At the HSE06 ΔSCF on r2SCAN+rVV10 geometries level, a C atom (in C5H7O2; bonded to O and 2 C; one of 2 alike) of reacted acetylacetone (enol) (split into C5H7O2 (on Al) and H (on O)) on pristine (0001) facet of α-phase Al2O3 (surface coverage 0.73 nm⁻²) (remark: not checked against measurements; other products may be lower; less sure, as electrons probably drifted into a level that the hole pulls down) shows a C 1s XPS chemical shift vs. C bonded to O and 2 C in gaseous acetylacetone, C–O 1.25 Å, C–C 1.43–1.50 Å of -0.28 eV.
According to r²SCAN, an O atom (neighbours Ga at 1.92 Å (which has 4 O), Zn at 2.13 Å (4 O), In at 2.14 Å (6 O), In at 2.16 Å (5 O); 3.77 Å from the defect) at an O vacancy holding two H (charge 0; as two H on metals; the missing O was bonded to 2 Ga and 1 Zn; nearest metals Ga at 1.8 Å, Ga at 2.4 Å, Zn at 2.6 Å, Ga at 3.0 Å and Ga at 3.6 Å) in non-crystalline In–Ga–Zn oxide with [In]:[Ga]:[Zn] = 1:4:1 (remark: such values missed their lab check; a learned potential made the glass; includes a lasting rearrangement of the glass) has an electric quadrupole coupling constant C_Q of the O-17 nucleus of 2.71 MHz and an EFG asymmetry parameter η of 0.07.
According to r2SCAN+rVV10//rev-vdW-DF2, the reaction Ni(CH2CHCH2)Cp(g) + 21/2 O2(g) → Ni(s) + 8 CO2(g) + 5 H2O(g) (remark: this method missed its lab check, putting depositions too far uphill) has a ZPE-uncorrected reaction energy (electronic energies only) of -44.48 eV, a Gibbs free energy of reaction at 200 °C and 1 bar partial pressure of each gas of -44.83 eV, a Gibbs free energy of reaction at 300 °C and 1 bar partial pressure of each gas of -44.98 eV and a Gibbs free energy of reaction at 400 °C and 1 bar partial pressure of each gas of -45.13 eV.
According to r²SCAN, a Sc atom occupying a Ta lattice site in tetragonal Ta4N5 (space group I4/m) (remark: not checked against measurements) has a heat of solution of scandium (references: bulk Sc and bulk Ta) of -2.10 eV.
According to PBEsol on HSE06 geometries, Be on C's site in C (space group Fd-3m) (charge +1, spin 3/2, about Td symmetry, nucleus: C with 3 C at 1.51 Å and 1 Be at 1.70 Å, 1.7 Å from the atom with the most spin, mean of 4 alike) has a carbon-13 contact hyperfine coupling of 9.46 MHz, a b(¹³C) (where A∥ = a + 2b) of 8.79 MHz and a Voronoi spin population of the atom of 0.225 electrons.
At the PBEsol ΔSCF on r2SCAN+rVV10 geometries level, an F atom (bonded to Si, and to Hf of the surface) of intact adsorbed SiF4 on fluorinated monoclinic HfO2(-111), with 18.3 F per nm² (coverage 0.76 per nm²) (remark: its lab check passed, but had no case like this; the surface is metastable, as it has a lower form) shows a F 1s core ionization energy (relative to the vacuum level of the surface with no adsorbate, calibrated using one experimental peak) of 694.18 eV.
At the r²SCAN level, a complex of an O interstitial and a substitutional S atom in Ge-I (at the measured lattice, charge +1, Cs symmetry, atom: the defect's S, with 4 Ge and 1 O as neighbours) (remark: the cell may be too small) shows a largest eigenvalue of the on-site force-constant matrix (all other atoms held fixed) of 10.1 eV/Å², an intermediate principal value of the onsite force-constant tensor Φ_ii (all other atoms clamped) of 4.23 eV/Å² and a lowest eigenvalue of the single-atom Hessian (all other atoms frozen) of 3.20 eV/Å².
At the transition-state theory on r2SCAN+rVV10 level, one Ar atom in Y2O3 glass (at one cell's bottleneck, in a ring of 5 Y and 5 O atoms, centred 1.91 Å from the nearest atom of the undisturbed glass, closest contact Ar to O 2.38 Å) (remark: not checked against measurements; a learned potential made the glass; bonds of the glass change; uncertain by an order of magnitude or more; a real film may be far more permeable) shows a base-10 logarithm of the gas permeability of that cell in mol/(m·s·Pa) at 25 °C in the dilute limit of -65.8, a base-10 logarithm of the gas permeability of that cell in mol/(m·s·Pa) at 200 °C in the dilute limit of -46.8 and a base-10 logarithm of the gas permeability of that cell in mol/(m·s·Pa) at 400 °C in the dilute limit of -37.2.
At the HSE06 ΔSCF on r2SCAN geometries level, a metal with a share of the trapped electrons at an O vacancy holding one H (charge -1; with two electrons trapped on metals) in amorphous In-Ga-Zn oxide (In:Ga:Zn = 2:1:2) (remark: not checked against measurements; a learned potential made the glass; without the cell's charged background, about 0.2 eV higher per unit of positive charge; most sites may ionize in a larger cell; some sites aren't minima in HSE06; some sites include a lasting rearrangement of the glass; most sites are probably less stable than at charge +1) shows a mean In 3d binding energy of the 6 sites bound to 3 O minus that of all In atoms in the defect-free film of -0.41 eV, a mean In 3d binding energy of the 13 sites bound to 4 O minus that of all In atoms in the defect-free film of -0.31 eV, an average In 3d BE shift for the 3 sites with 4 O and 1 H nearest neighbors (vs. the In mean in the defect-free film) of -0.16 eV and a mean In 3d binding energy of the 5 sites bound to 5 O minus that of all In atoms in the defect-free film of -0.54 eV.
According to r²SCAN, an O atom (bonded to 3 In and 1 Ga; 3.55 Å from the defect) at interstitial H (charge -1; as a hydroxyl; nearest metals Ga at 2.4 Å, In at 2.6 Å, Ga at 2.8 Å, In at 3.0 Å and In at 3.1 Å) in non-crystalline In-Ga oxide of metal composition In:Ga = 2:1 (remark: not checked against measurements; a learned potential made the glass; metals trap two of the electrons, and in HSE06 such forms are almost never as stable as charge +1; without the cell's charged background, about 0.2 eV higher per unit of positive charge; with the core hole its sign may differ) has an initial-state chemical shift of the O 1s binding energy from its mean in the defect-free film of 0.28 eV and an O 1s BE shift (initial state only, same atom, defective minus pristine) of -0.10 eV.
According to HSE, In on Si's site next to S on Si's site in diamond cubic Si (space group Fd-3m) (net spin 0 μB at charge +1 and 1 μB at charge 0) (remark: from an extrapolated curve; such barriers missed their lab check, and real ones can be far lower) has a classical electron capture barrier at charge +1 from the configuration coordinate diagram of 0.13 eV.
According to r²SCAN, the recoil ejection of WCl from the surface of clean W(110) surface after addition of 1.2 Cl/nm² (kick along the outward normal to the group WCl as a whole with ligands that it shared with its neighbours, which has 10 W-W and 2 Cl-W bonds to the surface and whose W lies 1.91 Å below the highest atom, 0.85 nm² cell at 0 K) (remark: this method missed its lab check on differences between elements' cohesive energies) has a frozen-fragment dissociation energy for loss of neutral WCl of 10.79 eV.
According to TASK, an O vacancy with added H and F near the interface of SiO2 on Si0.75Ge0.25(001) strained to Si (0.3 Å from interface 1 on the Si0.75Ge0.25 side) (remark: one site in one model; one charge is only metastable; the same calculation in HSE06 missed its lab check) has a trap energy E_T − E_V for the +2/0 transition, with respect to the Si0.75Ge0.25 valence band of -1.05 eV and a trap energy E_T − E_V for the +1/0 transition, with respect to the Si0.75Ge0.25 valence band of -2.43 eV.
According to GGA-PBEsol, wurtzite GaN with Zn on 8.33% of the cation sites and Hf on 8.33% of the cation sites ((0001) film at +2% biaxial strain, one quasi-random Ga40Zn4Hf4N48 cell, single domain) (remark: not checked against measurements) has a piezoelectric coefficient e33 of 1.51 C/m2, a piezoelectric coefficient e31 of -0.32 C/m2, a piezoelectric coefficient e15 of -0.17 C/m2 and a piezoelectric modulus e31,f of a laterally clamped film of -0.82 C/m2.
According to HSE, the Cl-for-O substitution in amorphous In-Zn oxide with 1 In to every 3 Zn (averaged over sites) (remark: a learned potential made the glass; not checked against measurements; some of the neutral vacancies are shallow in r2SCAN, and may ionise in a larger cell) has a Fermi level, counted upwards from the conduction band minimum, at which the ion takes two electrons and parts into a neutral O vacancy and a distant ion (charge +1) of 0.80 eV.
According to HSE06 (partly with r2SCAN force constants) + T-matrix and Boltzmann transport, a S atom occupying an As lattice site in zinc-blende BAs (charge-neutral paramagnetic centers with 1 unpaired electron, N_def = 1×10^20 cm^-3) (remark: the same calculation in r2SCAN missed its lab check; leaves out scattering by the defect's spin or reorientation; from a small supercell, whose images affect the defect strongly; the force constants are rough) has a LTC at room temperature with the defect modelled solely by its mass difference ΔM of 286 W/m·K and a phonon thermal conductivity at room temperature with defect-induced force-constant changes but no mass difference of 178 W/m·K.
According to r²SCAN, an O atom (bonded to 3 In and 1 Zn; to 2 In and 1 Zn without the defect; 3.54 Å from the defect) at an O vacancy holding one H (charge -1; as H on metal; the missing O was bonded to 1 In and 3 Zn; nearest metals Zn at 2.2 Å, Zn at 2.2 Å, Zn at 2.2 Å, In at 2.3 Å and Zn at 2.7 Å) in non-crystalline In-Zn oxide of metal composition In:Zn = 1:1 (remark: not checked against measurements; a learned potential made the glass; it may ionize in a larger cell; metals trap two of the electrons, and in HSE06 such forms are almost never as stable as charge +1; without the cell's charged background, about 0.2 eV higher per unit of positive charge; with the core hole its sign may differ) has an initial-state chemical shift of the O 1s binding energy from its mean in the defect-free film of 0.31 eV and an O 1s BE shift (initial state only, same atom, defective minus pristine) of 0.23 eV.
According to r2SCAN+rVV10, the reaction Si-O + H2 → Si-H + H-O of one molecule with one Si-O bond in low-density non-crystalline SiO2 (lowest obtained in a survey of bonds of the same type) (remark: this method missed its lab check on reaction energies; the glass is a bond-switching model) has a reaction energy relative to the gas-phase molecule and the pristine glass (negative = exothermic) of 0.42 eV.
According to HSE06 on r2SCAN geometries, a Ga atom (bonded to 4 O; 2.52 Å from the defect) at an O vacancy holding two H (charge 0; as two H on metals; the missing O was bonded to 3 Ga; nearest metals Ga at 1.7 Å, Ga at 1.9 Å, Ga at 2.3 Å, Ga at 3.3 Å and Ga at 3.4 Å) in amorphous Ga-Zn oxide (Ga:Zn = 5:1) (remark: such values missed their lab check; a learned potential made the glass) has a ⁷¹Ga NMR quadrupolar coupling parameter C_Q of -12.5 MHz.
At the GGA-PBEsol level, the band of the antisymmetric Ga-N stretch of N bonded to three Ga and Mo (the highest in wavenumber of 3 such; one mode per cell) at the reacting site after the step MoO2Cl2 → MoO2Cl* + Cl* on bare GaN(10-10) (1.0 nm² cell) (remark: the product may have lower forms) shows a harmonic frequency ω of 583 1/cm.
According to r2SCAN ΔSCF on r2SCAN+rVV10 geometries, an N atom (in C8H26HfN4; bonded to H, 2 C and Hf; donating an H bond to O; one of 2 alike) of reacted Hf(NMe2)4 (turned into C8H26HfN4 (with H2 from the slab, on O)) on AlN(0001) with 75% OH and 25% H2O on the top-layer Al sites (surface coverage 1.00 nm⁻²) (remark: not checked against measurements; the slab has an unscreened polarization field; the surface is metastable, as it has a lower form; other products may be lower) has a N 1s binding energy minus that of N bonded to 2 C and one Hf in Hf(NMe2)4 gas of 2.22 eV, a nitrogen 1s chemical shift (initial-state part, relative to nitrogen bonded to 2 C and Hf in TDMAH vapour) of 2.79 eV and a N 1s binding-energy shift due to final-state effects, relative to nitrogen bonded to 2 C and Hf in gaseous tetrakis(dimethylamido)hafnium of -0.57 eV.
According to r²SCAN, Sb replacing Si at the coincidence heterointerface of the tetragonal polymorph of MoSi2, (110) face, and the N-terminated (111) face of TiN (areal solute density 1/0.71 nm⁻², commensurate 4:9 surface cells, θ = 0.1°, ε(TiN) = 0.9%, 0.6%) (remark: this method missed its lab check; an idealized interface, with no sites tried inside the TiN; the fracture surfaces are metastable) has a Rice-Wang strengthening energy per solute atom (positive = strengthening, negative = embrittling), solute remaining on the TiN surface of 0.03 eV and a change in work of separation per unit area, solute on the TiN fracture surface of 0.01 J m⁻².
At the RPBE//rev-vdW-DF2 level, the reaction SiH3CH3* → CH3* + SiH3* on Co/Si-terminated CoSi2(110) (remark: it probably has a faster way to split; only an estimate, as no saddle converged; the reactant is unbound in this method, so this means little) shows an E_a from the adsorbed reactant of 0.90 eV.
At the rev-vdW-DF2 on r2SCAN+rVV10 geometries level, one H2 molecule in LaAlO3 glass (at one cell's bottleneck, in a ring of 1 Al, 3 La and 4 O atoms, centred 1.83 Å from the nearest atom of the undisturbed glass, closest contact H to O 1.89 Å) (remark: not checked against measurements; a learned potential made the glass; for the intact gas, which may also react with the glass; a lower path may be missing; a structure isn't fully relaxed) shows a migration barrier from the lowest-energy site to the highest saddle point on the most favorable path through the glass of 1.36 eV.
At the r2SCAN ΔSCF level, the O atom (of those within 4 Å) whose 1s level changes most at an O vacancy holding two H (charge 0) in non-crystalline In–Ga–Zn oxide with [In]:[Ga]:[Zn] = 2:3:1 (remark: not checked against measurements; a learned potential made the glass; some sites include a lasting rearrangement of the glass) shows an O 1s ⟨ΔE_b⟩ over 8 sites (zero at the mean O binding energy of the film without defects) of -0.14 eV, an O 1s core-level binding energy shift relative to the O average in the defect-free film (minimum over 8 sites) of -1.12 eV, a ΔBE(O 1s) relative to the O mean in the defect-free film (max of 8 sites) of 0.30 eV and a 1-standard-deviation spread of the O 1s XPS chemical shift over 8 sites of 0.44 eV.
According to rev-vdW-DF2, a bilayer of MoSiGeN4 (N-Ge-N-Mo-N-Si-N from the bottom) on MoSi2N4 in AbBcBbA CbBaBbC stacking (sites labeled bottom to top, uppercase for anions and lowercase for cations, strained to the same lattice parameter) (remark: not checked against measurements) has an E − E(AbBcBbA BaAcAaB) of 34.41 meV per unit cell, a van der Waals gap (distance between facing atomic planes) of 3.054 angstrom, a potential step (top vacuum minus bottom vacuum) of 552.3 mV, an interlayer shear mode frequency in the rigid-layer approximation of 9.7 1/cm and an ω_LBM (rigid layers) of 28.6 1/cm.
At the LAK on r2SCAN geometries level, an O atom (neighbours Zn at 1.86 Å (which has 2 O), Ga at 1.87 Å (5 O), Zn at 1.97 Å (4 O); 1.79 Å from the defect) at an O vacancy with one H 3.9 Å away (charge 0; as H on metal; the missing O was bonded to 2 Ga and 1 Zn; the metals nearest to the vacant site are Zn at 1.4 Å, Ga at 1.9 Å, Ga at 2.3 Å, Zn at 3.1 Å and Zn at 3.7 Å) in amorphous In-Ga-Zn oxide (In:Ga:Zn = 1:3:2) (remark: not checked against measurements; a learned potential made the glass; this form is never the stable one in HSE06) shows a contact hyperfine parameter for O-17 of -38.2 MHz, a smallest-magnitude principal component of the oxygen-17 hyperfine interaction of -25.1 MHz, a ¹⁷O HFC tensor principal value of intermediate magnitude of -25.3 MHz and a largest-magnitude principal value of the ¹⁷O hyperfine tensor of -64.3 MHz.
According to BEEF-vdW on rev-vdW-DF2 geometries, an ordered monolayer of the amine C10H6F17N (R-NH2 → RNH2*, R = 1H,1H,2H,2H-perfluorodecyl) on clean Co(0001) single-crystal surface (molecules packed at 3.81 per nm², 2 to a cell) (remark: not checked against measurements) has an average reaction energy per adsorbate (uncoated surface and gas as reference, negative = favourable) of -1.34 eV and a work function of the bare surface of 5.14 eV.
According to transition-state theory with Eckart tunneling on PBE0-D3(BJ)//ωB97X-D3(BJ), the gas-phase silylation Hf(N(CH3)2)3Cp + SiH4 → Hf(N(CH3)2)3(SiH3) + CpH (remark: not checked against measurements) has a common logarithm of the high-pressure limiting rate coefficient in cm³ molecule⁻¹ s⁻¹ at 100 °C of -44.5, a common logarithm of the high-pressure limiting rate coefficient in cm³ molecule⁻¹ s⁻¹ at 200 °C of -37.9, a common logarithm of the high-pressure limiting rate coefficient in cm³ molecule⁻¹ s⁻¹ at 300 °C of -33.6 and a common logarithm of the high-pressure limiting rate coefficient in cm³ molecule⁻¹ s⁻¹ at 400 °C of -30.5.
At the optB88-vdW on rev-vdW-DF2 geometries level, an ordered monolayer of the thiol C12H26S (R-SH → RS* + ½ H2, R = dodecyl) on clean Ru(10-10) single-crystal surface (molecules packed at 4.36 per nm², 1 to a cell) (remark: not checked against measurements) shows an average reaction energy per adsorbate (uncoated surface and gas as reference, negative = favourable) of -3.72 eV.
At the r²SCAN level, an O atom (bonded to 2 In and 2 Zn; 2.57 Å from the defect) at interstitial H (charge -1; as H on metal; nearest metals Zn at 1.7 Å, Zn at 1.7 Å, Zn at 2.5 Å, Zn at 2.7 Å and In at 3.0 Å) in amorphous In-Ga-Zn oxide (In:Ga:Zn = 2:1:3) (remark: not checked against measurements; a learned potential made the glass; usually not the lowest form at this charge; includes a lasting rearrangement of the glass; without the cell's charged background, about 0.2 eV higher per unit of positive charge; with the core hole its sign may differ) shows an initial-state chemical shift of the O 1s binding energy from its mean in the defect-free film of -0.07 eV and an O 1s BE shift (initial state only, same atom, defective minus pristine) of -0.06 eV.
According to r²SCAN, an O atom (bonded to 3 In; 3.37 Å from the defect) at an O vacancy holding one H (charge +1; as H on metal; the missing O was bonded to 4 In; nearest metals In at 2.0 Å, In at 2.4 Å, In at 2.5 Å, In at 2.6 Å and In at 3.4 Å) in In2O3 in the amorphous phase (remark: such values missed their lab check; a learned potential made the glass) has an electric quadrupole coupling constant C_Q of the O-17 nucleus of 4.04 MHz and an EFG asymmetry parameter η of 0.34.